Computed values

MgMnRhPt, (110)-cut slab, around 9 angstroms thick, outermost magnesium swapped out for cadmium by MGGAC -> magnetic moment per atom 1.22 μB per atom
MnRuCoGa (space group F4̄3m, #216) by DFT (PBEsol) -> magnetic moment per atom 0.77 μB per atom
Rh₃Ni (space group Pm3̄m, #221) by v2-sregTM -> magnetic moment per atom 0.55 μB per atom
NaNiO2 (space group P21/c), (010) surface, 7.5 Å film by DFT (PBEsol) -> magnetic moment per atom 0.24 μB per atom
MnGaGe (space group I4/mmm), (001) surface, 11.5 Å film by hybrid DFT (HSE06) -> magnetic moment per atom 1.17 μB per atom
Co2Pt4CuAl (space group Cm), (010) surface, 6.8 Å film by DFT (PBEsol) -> magnetic moment per atom 0.53 μB per atom
VFe₅Pd₂ (space group I4/mmm, #139) by DFT (PBEsol) (remark: doubtful) -> magnetic moment per atom 1.32 μB per atom
VCrRuGa (space group F-43m) by WC (remark: doubtful) -> magnetic moment per atom 0.48 μB per atom
HfMn₄As₂ (space group P4₂/mnm, #136), (001) surface plane, d_slab = 9.4 Å by DFT (r2SCAN) -> magnetic moment per atom 1.47 μB per atom
CrSbSe (space group P2₁3, #198), (001) surface plane, d_slab = 12.6 Å by DFT (PBEsol) -> magnetic moment per atom 1.00 μB per atom
WCo₄Al (space group P3̄m1, #164) by HISS -> magnetic moment per atom 1.30 μB per atom
IrCo₂Pt (space group R3̄m, #166), (112̄0) surface plane, d_slab = 13.2 Å by DFT (r2SCAN) -> magnetic moment per atom 1.26 μB per atom
RuRh3, (100) film, about 8 Å thick, with Co for the outermost Ru by DFT (r2SCAN) -> magnetic moment per atom 0.47 μB per atom
Sc₂Co₃Al, (101̄0)-cut slab, approximately 9 Å thick, indexed in the ordered unit cell, with Ni on the outermost Co sites by hybrid DFT (HSE06) -> magnetic moment per atom 0.53 μB per atom
UPTe (space group I4/mmm, #139), (100) surface plane, d_slab = 6.0 Å by DFT (PBEsol) -> magnetic moment per atom 0.56 μB per atom
TaFeCoGa (space group F4̄3m, #216) by MS2 -> magnetic moment per atom 0.25 μB per atom